Simulation summary

compound, functional, remark, barrier to cross the sheet from its landing position [eV]
isolated Mn atom on substrate-free 1H-MoSe2 single layer with two side-by-side through-thickness Se divacancies, rev-vdW-DF2 on r²SCAN+rVV10 geometries, not checked against measurements; the path didn't fully converge; a trap on the path costs more to leave; assumes that the spin changes freely; leaving the opening costs more, 0.37